We ran r²SCAN on a dilute Ru impurity in iron disilicide (P4/mmm) and found that its E_sol(Ru_Fe) is -0.97 eV, its E_sol(Ru_Fe) at the solubility limit is 0.73 eV and its volume change per Ru atom substituting for Fe is 6.9 Å^3.